formula	symmetry	system	measured	theory	remark	result
Pd₂Mo	#166	-	-	OFR2	-	electronic density of states near the Fermi level (within about 0.2 eV) 1.063 states/eV per atom; average v_F 4.148 10⁵ m/s
LaBa₄O₅	#79	-	-	hybrid DFT (HSE06)	-	electronic density of states near the Fermi level (within about 0.2 eV) 0.187 states/eV per atom
MgLaPdSi2	I-4m2	(100) surface, 6.3 Å film	-	optB88-vdW	-	electronic density of states near the Fermi level (within about 0.2 eV) 0.695 states/eV per atom
Ga₂ZnMn₅	#139	-	-	hybrid DFT (HSE06)	-	electronic density of states near the Fermi level (within about 0.2 eV) 0.346 states/eV per atom; spin polarisation in the vicinity of the Fermi level -28.79 %; maximum site-projected spin moment 3.663 μB
(110)-oriented Ga₂Rh₃V surface	#123	6.0-Å-thick slab	-	DFT-PBEsol	-	electronic density of states near the Fermi level (within about 0.2 eV) 0.756 states/eV per atom
(111)-oriented Rh₃Pu surface	#221	4.5-Å-thick slab	-	SOGGA	-	electronic density of states near the Fermi level (within about 0.2 eV) 4.161 states/eV per atom
Au₄HfSc	-	film with its surfaces parallel to the (010) planes, approximately 9 Å in thickness, {100}-oriented in the parent tetragonal frame, silver in place of the outermost gold	-	DFT-PBEsol	-	electronic density of states near the Fermi level (within about 0.2 eV) 0.488 states/eV per atom
titanium	#166	-	-	HSE12s	-	electronic density of states near the Fermi level (within about 0.2 eV) 0.747 states/eV per atom; average v_F 3.645 10⁵ m/s
Pd8Ag	I4/mmm	-	-	DFT (r2SCAN)	-	electronic density of states near the Fermi level (within about 0.2 eV) 1.643 states/eV per atom
IrVNbTi	-	film with its surfaces parallel to the (110) planes, ≈13 Å thick, Ir → Co substitution at the outermost Ir sites	-	DFT (r2SCAN)	-	electronic density of states near the Fermi level (within about 0.2 eV) 0.915 states/eV per atom
ScHfN2	R-3m	(11-20) surface, 4.8 Å film	-	DFT (r2SCAN)	-	electronic density of states near the Fermi level (within about 0.2 eV) 0.542 states/eV per atom
Sr2PtZn	Amm2	(010) surface, 4.4 Å film	-	DFT (r2SCAN)	doubtful	electronic density of states near the Fermi level (within about 0.2 eV) 0.481 states/eV per atom
Mo₂Nb₂Zr	-	film with its surfaces parallel to the (001) planes, ~9 Å thick, indexed on the ordered crystal's axes, outermost Mo replaced by Cr	-	HSEsol	-	electronic density of states near the Fermi level (within about 0.2 eV) 0.599 states/eV per atom; spin polarisation in the vicinity of the Fermi level -12.98 %; maximum site-projected spin moment 3.650 μB
L12 Fe3Ga	Pm-3m	-	Fe3Ga (Fm-3m): ordered moment = 2.18 μB (for Fe, 298 K, site D)	DFT (r2SCAN)	-	electronic density of states near the Fermi level (within about 0.2 eV) 0.393 states/eV per atom; average v_F 3.541 10⁵ m/s; spin polarisation in the vicinity of the Fermi level -43.65 %; maximum site-projected spin moment 2.586 μB
CoSn4	I41/acd	(001) surface, 11.5 Å film	-	DFT (r2SCAN)	doubtful	electronic density of states near the Fermi level (within about 0.2 eV) 0.577 states/eV per atom
(110)-oriented ZnIr₃Fe₂ surface	#123	5.7-Å-thick slab	-	hybrid DFT (HSE06)	-	electronic density of states near the Fermi level (within about 0.2 eV) 0.418 states/eV per atom; spin polarisation in the vicinity of the Fermi level -27.69 %; maximum site-projected spin moment 3.624 μB
CoAgAl2	Fm-3m	(110) surface, 6.4 Å film	-	DFT (r2SCAN)	-	electronic density of states near the Fermi level (within about 0.2 eV) 0.534 states/eV per atom
Au₂RhY	#119	-	-	OFR2	-	electronic density of states near the Fermi level (within about 0.2 eV) 0.387 states/eV per atom; average v_F 5.265 10⁵ m/s
(100)-oriented GaAg₂CaS₄ surface	#121	10.2-Å-thick slab	-	DFT (r2SCAN)	-	electronic density of states near the Fermi level (within about 0.2 eV) 0.441 states/eV per atom
HfYSb	#129	-	-	HSE12s	-	electronic density of states near the Fermi level (within about 0.2 eV) 0.684 states/eV per atom
(100)-oriented Ga₂AgRhLa surface	#129	4.3-Å-thick slab	-	hybrid DFT (HSE06)	-	electronic density of states near the Fermi level (within about 0.2 eV) 0.370 states/eV per atom
Cu₇Ag₂	#71	-	-	DFT (LDA)	-	electronic density of states near the Fermi level (within about 0.2 eV) 0.275 states/eV per atom
(110)-oriented Heusler GaCu₂Sc surface	-	8.6-Å-thick slab	-	r2SCAN+SOC	-	electronic density of states near the Fermi level (within about 0.2 eV) 0.499 states/eV per atom
BaRu2As2	-	(101) film, about 8 Å thick (on the ordered crystal's own axes), with Sb for the outermost As	-	DFT (LDA)	-	electronic density of states near the Fermi level (within about 0.2 eV) 1.013 states/eV per atom